{"compound": "surface of amorphous Al2O3, initially clean, with HBr adsorbed at an areal density of 0.9 nm⁻²", "system": "1.11 nm² surface cell", "method": "r2SCAN+rVV10", "remark": "a rebuilt layer, which a real surface needn't reach; from a provisional projection; one patch of a glass that a learned potential made", "mean ICOHP of the intact back bonds to O before the modification (surface Al bonded to 1 Br of the added atoms) [eV]": -6.67, "mean ICOHP of the intact back bonds to O after the modification (surface Al bonded to 1 Br of the added atoms) [eV]": -5.69}
{"compound": "initially clean rutile GeO2(110) with 1.9 adsorbed HF molecules per nm²", "system": "1.07 nm² surface cell", "method": "r2SCAN+rVV10", "remark": "from a provisional projection; sensitive to the slab's thickness", "mean ICOHP of the intact back bonds to O before the modification (surface Ge bonded to 1 F of the added atoms) [eV]": -6.25, "mean ICOHP of the intact back bonds to O after the modification (surface Ge bonded to 1 F of the added atoms) [eV]": -5.44}